Calculated properties

We ran r2SCAN+rVV10//rev-vdW-DF2 on the reaction CCF3* → CCF2* + F* on Ir(111) (remark: not checked against measurements) and found that its energy of reaction with all species adsorbed separately is 0.43 eV.